Simulation summary

| crystal | system | functional | remark | result |
|---|---|---|---|---|
| vacuum-separated Hf0.5Zr0.5O2 (101) slab containing 8 cation planes and constructed from the non-centrosymmetric orthorhombic structure (space group Pca2_1) | Ps along c, interleaved Hf and Zr atomic layers, each surface carrying 1 H2O and the positive one donating 1 H⁺ to the negative one, counts per 37 Å² cell | HSE06 on r2SCAN+rVV10 geometries | not checked against measurements; sensitive to the arrangement of H; the k-mesh can miss a band edge | IE (positive polar face) 6.95 eV; ionization energy of the negative polar surface 7.21 eV; P+ surface electron affinity 1.47 eV; electron affinity E_vac − EC on the side with negative bound polarization charge 1.73 eV; theoretical band gap (counting any surface states) 5.48 eV |
| free-standing ZrO2 slab (parent phase: tetragonal P42/nmc, orientation: (100), cation layers: 8) | orientation given in the axes of a 3.6 × 3.6 × 5.2 Å cell, both faces clean | one-shot HSE06 on r2SCAN+rVV10 orbitals and geometries | not checked against measurements; the film left that phase as it relaxed, and what it became depends on the search; the k-mesh can miss a band edge | two-surface average ionization energy (IE) 6.75 eV; depth of the conduction band minimum below the vacuum level, averaged over both faces 1.55 eV; theoretical band gap (counting any surface states) 5.20 eV |
| free-standing HfO2 slab (parent phase: tetragonal P42/nmc, orientation: (001), cation layers: 6) | 1 adsorbed HCl per face per 25 Å² surface unit cell, indices based on a 3.6 × 3.6 × 5.2 Å unit cell | r2SCAN+rVV10 | not checked against measurements; the film left that phase as it relaxed, and what it became depends on the search; sensitive to the arrangement of H; the k-mesh can miss a band edge | E_vac − E_VBM at the surface with the higher E_vac 7.91 eV; depth of the valence band maximum below the lower of the two surface vacuum levels 7.68 eV; higher-vacuum-level-side electron affinity 3.81 eV; electron affinity χ at the face with the lower vacuum level 3.58 eV; theoretical band gap (counting any surface states) 4.10 eV |
| free-standing brookite TiO2(100) slab with 10 cation layers | orientation given in the axes of a 9.2 × 5.4 × 5.1 Å cell, both faces clean | one-shot HSE06 on r2SCAN+rVV10 orbitals and geometries | not checked against measurements; the k-mesh can miss a band edge | two-surface average ionization energy (IE) 8.72 eV |